Calculated properties

crystal	space group	case	method	remark	CBM effective mass [m0]
Al1 As2 Ga2 P1	#8	-	GGA-PBE	-	0.09
LiBiTi2O6 (lithium bismuth titanium oxide)	#25	+1.2% axial strain in the [100] direction	GGA-PBE	doubtful	1.41